{"formula": "triclinic BaSbS2F", "sg": "P-1, No. 2", "xc": "r2SCAN+rVV10", "second-order elastic constant C11 [GPa]": 72.9, "second-order elastic constant C12 [GPa]": 11.7, "second-order elastic constant C13 [GPa]": 19.0, "second-order elastic constant C22 [GPa]": 54.5, "second-order elastic constant C23 [GPa]": 18.2, "second-order elastic constant C33 [GPa]": 42.8}
{"formula": "cubic ScRuZn4", "sg": "F-43m, No. 216", "xc": "DFT (r2SCAN)", "second-order elastic constant C11 [GPa]": 243, "second-order elastic constant C12 [GPa]": 83.9, "second-order elastic constant C44 [GPa]": 81.2}
{"formula": "tetragonal PdAg4Au5", "sg": "P4/mmm, No. 123", "xc": "DFT (r2SCAN)", "second-order elastic constant C11 [GPa]": 161, "second-order elastic constant C12 [GPa]": 110, "second-order elastic constant C13 [GPa]": 128, "second-order elastic constant C33 [GPa]": 155, "second-order elastic constant C44 [GPa]": 46.1, "second-order elastic constant C66 [GPa]": 22.3}
{"formula": "monoclinic Sn5Se4S", "sg": "C2/m, No. 12", "xc": "r2SCAN+rVV10", "second-order elastic constant C44 [GPa]": 28.2, "second-order elastic constant C55 [GPa]": 40.5, "second-order elastic constant C66 [GPa]": 58.3, "second-order elastic constant C15 [GPa]": -8.5, "second-order elastic constant C25 [GPa]": -18.3, "second-order elastic constant C35 [GPa]": 26.7}
{"formula": "monoclinic Bi(HSeO3)(SeO3)", "sg": "Cc, No. 9", "xc": "r2SCAN+rVV10", "second-order elastic constant C11 [GPa]": 89.5, "second-order elastic constant C12 [GPa]": 7.7, "second-order elastic constant C13 [GPa]": 26.5, "second-order elastic constant C22 [GPa]": 44.7, "second-order elastic constant C23 [GPa]": 6.3, "second-order elastic constant C33 [GPa]": 49.3}
{"formula": "triclinic C8H20N14Ni", "sg": "P-1, No. 2", "xc": "r2SCAN+rVV10", "second-order elastic constant C24 [GPa]": -3.6, "second-order elastic constant C25 [GPa]": -4.3, "second-order elastic constant C26 [GPa]": -11.2, "second-order elastic constant C34 [GPa]": -5.8, "second-order elastic constant C35 [GPa]": -5.6, "second-order elastic constant C36 [GPa]": 0.3}
{"formula": "monoclinic C10H18CdO9", "sg": "C2/c, No. 15", "xc": "r2SCAN+rVV10", "second-order elastic constant C46 [GPa]": -0.5}
{"formula": "monoclinic VPd2Cu2", "sg": "C2/m, No. 12", "xc": "DFT (r2SCAN)", "second-order elastic constant C11 [GPa]": 250, "second-order elastic constant C12 [GPa]": 150, "second-order elastic constant C13 [GPa]": 105, "second-order elastic constant C22 [GPa]": 214, "second-order elastic constant C23 [GPa]": 136, "second-order elastic constant C33 [GPa]": 249}
{"formula": "tetragonal Ag4As", "sg": "I4/m, No. 87", "xc": "DFT (r2SCAN)", "second-order elastic constant C11 [GPa]": 120, "second-order elastic constant C12 [GPa]": 82.6, "second-order elastic constant C13 [GPa]": 89.5, "second-order elastic constant C33 [GPa]": 114, "second-order elastic constant C44 [GPa]": 29.9, "second-order elastic constant C66 [GPa]": 18.5}
{"formula": "C2H4CdCl2N4", "sg": "P21/c", "xc": "r2SCAN+rVV10", "second-order elastic constant C11 [GPa]": 34.4, "second-order elastic constant C12 [GPa]": 18.8, "second-order elastic constant C13 [GPa]": 21.4, "second-order elastic constant C22 [GPa]": 65.3, "second-order elastic constant C23 [GPa]": 25.0, "second-order elastic constant C33 [GPa]": 74.6}
{"formula": "Na3MoCl6", "sg": "P-31c", "xc": "r2SCAN+U+rVV10", "second-order elastic constant C11 [GPa]": 34.2, "second-order elastic constant C12 [GPa]": 19.5, "second-order elastic constant C13 [GPa]": 17.5, "second-order elastic constant C33 [GPa]": 36.9, "second-order elastic constant C44 [GPa]": 11.3, "second-order elastic constant C15 [GPa]": 0.5}
{"formula": "monoclinic C12H19Cl3O2", "sg": "P21, No. 4", "xc": "r2SCAN+rVV10", "second-order elastic constant C44 [GPa]": 4.9, "second-order elastic constant C55 [GPa]": 7.9, "second-order elastic constant C66 [GPa]": 6.7, "second-order elastic constant C15 [GPa]": -4.4, "second-order elastic constant C25 [GPa]": 1.1, "second-order elastic constant C35 [GPa]": 2.7}